Simulation summary

[harmonic transition-state theory on r2SCAN+rVV10//rev-vdW-DF2] reaction Ru(acac)2(CO)2* → Ru(CH3C(O)CHC(CH2)O)(acac)(CO)2* + H* on Al/Ru-terminated RuAl(110), acac: acetylacetonate (remark: the same calculation in rev-vdW-DF2 missed its lab check on barriers; the slab's lower magnetic state isn't used): log10 k_fwd (s⁻¹) at 200 °C = 13.0, log10 k_fwd (s⁻¹) at 300 °C = 13.1, log10 k_fwd (s⁻¹) at 400 °C = 13.1, common logarithm of the rate constant of the back reaction in s⁻¹ per site, at 300 °C and unit coverages = 1.2, log10 of the reactive uptake coefficient per gas-surface collision at T = 300 °C = 0.0
[LDA on rescaled PBEsol geometries] WSi2, (4 3 -1) surface, C11b-type, unreconstructed (110)-vicinal step, edge termination ranked 2nd in PBEsol energy at mid-range chemical potentials (halfway between the pure-element limits), lowest-coordinated site Si with CN = 5, +1 Si per step period vs. crystal plus terraces (remark: not checked against measurements): surface energy γ (chemical potentials midway between the pure elements' limits) = 2.71 J/m2
[r2SCAN+rVV10] a 2-atom Nb cluster on bare GaN(10-10) (remark: this method missed its lab check; reactions weren't searched for, so a lower one may exist): energy of the surface-bond-breaking configuration relative to the lowest-energy intact configuration = -0.73 eV
[r2SCAN+rVV10] one Cd atom on free-standing monolayer 1H-MoTe2 with two Te vacancies, one in each face and as close as they can be (remark: not checked against measurements; may not be converged; a trap on the path costs more to leave): through-sheet diffusion barrier from where the atom lands = 0.65 eV